DFT results

formula & space group & system & method & remark & result \\
\hline
a-InGaZnO4 terminated by OH at an areal density of 6.9 nm⁻² & - & loss peak (mostly the antisymmetric C-H stretch of CH3 bonded to N; the lower in wavenumber of 2 such) in the infrared difference spectrum (after less before, reacting groups only, field normal to the surface, 20 cm-1 line width) of the step O-H* + O-SiMe2(NMe2)* → (O)2SiMe2* + HNMe2 (earlier: SiMe2(NMe2)2 binds at O-H and loses NMe2 as HNMe2), 1.2 nm² cell & r2SCAN+rVV10 & not checked against measurements; one small patch, and a learned potential made the glass; the product may have lower forms & IR band strength lost per cell, taken as that of one line with the same peak amplitude 14 km/mol \\
clean (0001) face of Al2O3 in the alpha phase & - & C atom (in C5HF6O2; bonded to 3 F and C; one of 2 alike) of reacted hexafluoroacetylacetone (enol) (split into C5HF6O2 (on Al) and H (on O)), coverage 0.73 per nm² & r2SCAN ΔSCF on r2SCAN+rVV10 geometries & not checked against measurements; other products may be lower; less sure, as electrons probably drifted into a level that the hole pulls down & C 1s core-level shift relative to C bonded to 3 F and C in gas-phase Hhfac, averaged over 2 such atoms -0.89 eV; final-state (screening) part of the C 1s shift (relative to C bonded to 3 F and C in gaseous Hhfac, a mean over 2 such atoms) -0.92 eV \\
hafnon (HfSiO4) & - & H_i–Al_Si complex, charge +1, spin 1/2, about C1 symmetry, nucleus: Al with 4 O at 1.68 to 1.81 Å, part of the defect, 1.81 Å from the atom with the most spin & PBEsol on HSE06 geometries & - & aluminum-27 nuclear quadrupole coupling eQV_zz/h -17.6 MHz; spin density integrated over the atom's Voronoi cell -0.002 electrons \\
amorphous In-Ga-Zn oxide (In:Ga:Zn = 1:3:6) & - & O atom (bonded to 4 Zn; 2.80 Å from the defect) at an O vacancy holding one H (charge +1; as H on metal; the missing O was bonded to 2 Ga and 2 Zn; nearest metals Zn at 1.8 Å, Ga at 1.9 Å, Ga at 2.4 Å, Zn at 2.4 Å and Ga at 3.5 Å) & r2SCAN meta-GGA & not checked against measurements; a learned potential made the glass; without the cell's charged background, about 0.2 eV higher per unit of positive charge; with the core hole its sign may differ & initial-state chemical shift of the O 1s binding energy from its mean in the defect-free film 0.08 eV; initial-state oxygen 1s core-electron binding energy minus that of the same atom without the defect 0.02 eV \\
hydroxylated monoclinic ZrO2(-111), with 4.5 bridging OH per nm² & - & reaction O-H* + O-Zr(NEt2)3* → (O)2Zr(NEt2)2* + HNEt2 (later ligand exchange; following O-H* + Zr(NEt2)4 → O-Zr(NEt2)3* + HNEt2; the grafted Zr is bonded to two O of the surface), 1.33 nm² cell & r2SCAN+rVV10 & - & TS bond length of the new H-N bond 1.39 Å; TS bond length of the scissile O-H bond 1.16 Å; transition-state Zr-N bond length, shorter of the two bonds broken 2.27 Å; interatomic Zr-N distance at the TS for the longer of two bonds that break 3.29 Å; lower bound on the magnitude of the TS imaginary frequency 842 cm⁻¹ \\
post-reaction adduct of the vapor-phase protonolysis PtF6 + CH3C(O)OH → Pt(CH3C(O)O)F5 + HF & - & triplet & ωB97M-V//ωB97X-D3(BJ) & not checked against measurements; strong spin-orbit coupling is left out & enthalpy at 298 K with respect to the infinitely separated reactants -159.3 kJ/mol \\
Au & Fm-3m & Ir on Au's site & PBEsol on r2SCAN geometries & not checked against measurements & E_sol(Ir) vs. bulk Ir 1.18 eV \\
the reaction CH3OH* → CH3* + OH* on Ru(0001) precovered with 2.9 CH2CHCH2 per nm² & - & 1.02 nm² cell & optB88-vdW//rev-vdW-DF2 & the same calculation in rev-vdW-DF2 missed its lab check on clean surfaces' barriers; the program warned about an electronic state; a lower path, on which other bonds change too, may exist & forward barrier E_a,fwd, referenced to the adsorbed reactant 1.58 eV; reverse activation energy relative to the separately adsorbed products 2.29 eV; apparent activation barrier, referenced to the gas-phase reactant 0.95 eV \\
β-Ga2O3 & C2/m & N_O defect, threefold (two tetrahedral Ga neighbors) O site, charge -1 & r2SCAN + T-matrix & not checked against measurements; the defect's scattering is probably a little low; a charged defect's resonance can depend on the cell's size & lowest phonon scattering resonance frequency (sharp or broad) from phase-shift analysis 5.4 THz \\
a single Ti adatom on W(110) under 1.5% of biaxial tension & - & - & GGA-PBEsol & the same calculation in r2SCAN+rVV10 missed its lab check on metal adatoms & adatom binding energy relative to the free atom (negative = bound) -5.982 eV \\
a bilayer of HfSSe (S-Hf-Se from the bottom) on HfSSe (Se-Hf-S from the bottom) in AcB CbA stacking & - & sites lettered from the bottom, anions in capitals & rev-vdW-DF2 with spin-orbit coupling & not checked against measurements & vacuum-aligned VBM at Γ (upper-side vacuum) -5.744 eV; layer 1 contribution to the VBM (layers counted from the bottom) 50 %; layer 2 contribution to the VBM (layers counted from the bottom) 50 %; M-valley conduction band edge E_c relative to the vacuum level on the upper side -5.355 eV; wavefunction weight on layer 1 from the bottom at the conduction band edge E_c 50 %; wavefunction weight on layer 2 from the bottom at the conduction band edge E_c 50 % \\
transition state for diffusion of N into the Si-terminated hexagonal MoSi2(10-11) surface & - & the most weakly bound atom of an adsorbed layer of 9.8 N atoms/nm² (7 per cell), with the others left on the surface, between its most stable site up to 2.15 Å deep and that 2.15 to 4.3 Å deep & rev-vdW-DF2 & the layer reconstructs the surface, and other reconstructions may be lower & N vibrational frequency (lower of two transverse modes, frozen lattice) 444 cm⁻¹; N vibrational frequency (higher of two transverse modes, frozen lattice) 742 cm⁻¹ \\
interstitial Rh in a-SiOₓ with stoichiometry parameter x = 1.75 & - & charge +2, Fermi level at mid-gap, mean over cells' lowest sites & r2SCAN meta-GGA & not checked against measurements; the glass is a bond-switching model & solution energy with bulk rhodium as the reference state 5.85 eV; insertion energy relative to an isolated Rh atom 0.45 eV \\
AlRh & Pm-3m & Cu diffusing by the vacancy mechanism, on Rh's site, paired with a vacancy of Rh, rich limits set by the pure elements or spontaneous vacancies, ignoring other compounds & RPBE on r2SCAN geometries & the same calculation in r2SCAN missed its lab check; an upper bound; diffusion in real samples may be far faster & diffusion activation energy at the equilibrium vacancy concentration under Rh-rich conditions 4.64 eV; diffusion activation energy at the equilibrium vacancy concentration under Al-rich conditions 3.06 eV \\
a single Cu adatom at an A step (with a square microfacet) of Ag(111) & - & - & transition-state theory on RPBE with r2SCAN+rVV10's prefactor & the same calculation in r2SCAN+rVV10 missed its lab check on barriers & hopping rate per path along the step edge, at its foot, at 25 °C 1.2e+07 s⁻¹; hopping rate per path along the step edge, at its foot, at 100 °C 1.5e+08 s⁻¹; hopping rate per path along the step edge, at its foot, at 250 °C 2.8e+09 s⁻¹; hopping rate per path along the step edge, at its foot, at 400 °C 1.4e+10 s⁻¹ \\
SiBrN(CH3)2* → N(CH3)2* + SiBr* on the Si-terminated ZrSi2(021) surface (c < a < b) & - & - & rev-vdW-DF2 & - & r(N···Si) of the scissile bond in the transition structure 2.60 Å; magnitude of the imaginary vibrational wavenumber at the saddle point, slab kept rigid 187 cm⁻¹; Bader charge on the adsorbate in the transition state (net) -0.76 e; ZPE difference between transition state and initial state -0.02 eV \\